Formula	Symmetry	System	Functional	Result	measured
Ga5PAs2Sb2	R3m	-	r2SCAN meta-GGA	volume 25 Å³ per atom	-
Cu7Ni5Al4 intermetallic	P-43m	-	DFT (PBE)	formation energy -0.3 eV per atom	-
gallium(II) sulfide	P6_3mc	-	PBE+D3(BJ)	calculated widest gap near the Fermi level 1.541 eV; calculated gap between filled and empty levels 1.541 eV	GaS (β): band gap 2.5 eV (indirect)
Na2K2HCl3	I4/mmm	-	DFT (PBEsol)	density 1.919 g/cm³; mean distance to the nearest neighbour 2.767 Å; lattice constant a 5.951 Å; lattice constant c 11.31 Å; mean distance from Cl to its 6 nearest neighbours 2.953 Å; mean distance from H to its 6 nearest neighbours 2.855 Å	-
L10 NiZn	-	(110) facet, 7.7 Å film	vdW-DF2	density of states within about 0.2 eV of the Fermi level 0.459 states/eV per atom	-
Al4N3F3	C2	-	DFT (PBEsol)	mean electron effective mass 0.35 electron masses	-
Ti4MoAl3 intermetallic	Cm	niobium-on-titanium substitution (next to 6 Al and 8 Ti), under -3% of biaxial strain in the (100) plane (on the ordered crystal's own axes), 6.25% Nb	RPBE	density of states within about 0.4 eV of the Fermi level 0.906 states/eV per atom	-
B19 TiPt	Pmma	(100) surface, 6.9 Å film	DFT (PBE)	density of states within about 0.2 eV of the Fermi level 1.254 states/eV per atom	-
cubic gallium arsenide	-	(110) facet, 8.0 Å film	HSE03	calculated smallest direct gap 1.830 eV	bulk GaAs (sphalerite, F-43m): band gap 1.43 eV (at Γ)
sodium hexafluoroarsenate	-	(001) film, about 8 Å thick (on the ordered crystal's own axes), with H for the outermost F	HSE06 hybrid DFT	ionization potential 9.5 eV	-
Mo3TlTe3 (molybdenum thallium telluride)	P6_3/m	-	DFT (PBEsol)	formation energy -0.2 eV per atom	-
AlIn5WO12	P1	-	HSE06@PBE	calculated band gap 3.6 eV	-